{"compound": "ordered In0.5Ga0.5S", "space_group": "P2_1/m, #11", "system": "+1.6% biaxial strain parallel to (010)", "method": "DFT-LDA", "remark": "without LO-TO splitting", "highest Γ-point phonon frequency [cm⁻¹]": 420}
{"compound": "GaAl4As4Sb", "space_group": "Imm2, #44", "method": "PET-MAD-S 1.6+D3(BJ) (machine-learned potential)", "remark": "without LO-TO splitting", "highest Γ-point phonon frequency [cm⁻¹]": 388}